Calculated properties

| formula | space group | theory | calculated Eg [eV] | observed |
|---|---|---|---|---|
| PtNb₂ | I4/mcm | MS-PBEl | 0.00 | PtNb2 (P42/mnm): band gap = 0 eV (a metal, no gap) |
| HgZn2S2Se | Cm | r2SCANh | 1.06 | - |
| Pt5Ga | P2/m | rSCAN | 0.00 | - |
| RuMo₂Ti₂ | I4/mmm | HSE06 | 0.00 | - |